Computed values

ScZrIr2Ga4 [Amm2] | r²SCAN | spectral width of the hyperbolic regime 0.00 eV | average imaginary part of the interband relative permittivity (800–2500 nm) 30
CaAgZn [Imm2] | r²SCAN | spectral width of the hyperbolic regime 0.00 eV | average imaginary part of the interband relative permittivity (800–2500 nm) 33
Ba2InBi4 [I4/mmm] | r²SCAN+rVV10 | spectral width of the hyperbolic regime 0.20 eV | average imaginary part of the interband relative permittivity (800–2500 nm) 27
Sc2PtZn [P4/mmm] | r²SCAN | spectral width of the hyperbolic regime 0.00 eV | average imaginary part of the interband relative permittivity (800–2500 nm) 27